hexagonal MoWZn2N4 [P-6m2, hexagonal]; HSE06; computed minimum direct band gap 2.31 eV; computed band gap including spin-orbit coupling 0.89 eV; computed minimum direct band gap with spin-orbit coupling 2.28 eV
monoclinic CeNa5O5 [C2/m, monoclinic]; HSE06; computed minimum direct band gap 0.48 eV
triclinic C26H46O4 [P-1, triclinic]; HSE06; computed minimum direct band gap 4.64 eV; computed band gap including spin-orbit coupling 4.55 eV
monoclinic RbI2Br [Cm, monoclinic]; r²SCAN+rVV10; computed minimum direct band gap 2.15 eV; computed band gap including spin-orbit coupling 1.53 eV
monoclinic GaLiNaBr3 [P2_1/m, monoclinic]; HSE06; computed minimum direct band gap 4.03 eV; computed band gap including spin-orbit coupling 3.96 eV
cubic magnesium telluride (MgTe) [Pm-3n, cubic]; HSE06; computed minimum direct band gap 3.03 eV; computed band gap including spin-orbit coupling 2.91 eV; computed minimum direct band gap with spin-orbit coupling 2.91 eV [experiment: MgTe (phase not stated): band gap 3.49 eV; MgTe (zincblende, F-43m): band gap 3.4 eV (direct, low temperature)]
triclinic C22H22N6O4 [P-1, triclinic]; HSE06; computed minimum direct band gap 3.59 eV; computed band gap including spin-orbit coupling 3.59 eV
C10H14MnN4O8 [P-1]; HSE06; computed minimum direct band gap 2.66 eV
orthorhombic MgBiCsF6 [Imma, orthorhombic]; HSE06; computed minimum direct band gap 5.56 eV; computed band gap including spin-orbit coupling 4.76 eV; computed minimum direct band gap with spin-orbit coupling 4.76 eV
monoclinic PaY2Tl2Se6 [C2/m, monoclinic]; HSE06; computed minimum direct band gap 2.20 eV
C8N2F4 [P212121]; HSE06; computed minimum direct band gap 4.21 eV; computed band gap including spin-orbit coupling 4.21 eV
trigonal NbKRbCl6 [P-31c, trigonal]; r²SCAN+rVV10; computed minimum direct band gap 0.47 eV
orthorhombic Cd2OS [Pnma, orthorhombic]; r2SCAN; computed minimum direct band gap 0.54 eV
cubic Al6Sr4O12S [I-43m, cubic]; HSE06; computed minimum direct band gap 4.45 eV; computed band gap including spin-orbit coupling 4.44 eV
cubic GdNaFr2F6 [Fm-3m, cubic]; HSE06; computed minimum direct band gap 8.31 eV; computed band gap including spin-orbit coupling 8.06 eV
HgRh2Se4 [Fd-3m]; HSE06; computed minimum direct band gap 1.14 eV; computed band gap including spin-orbit coupling 0.79 eV; computed minimum direct band gap with spin-orbit coupling 1.01 eV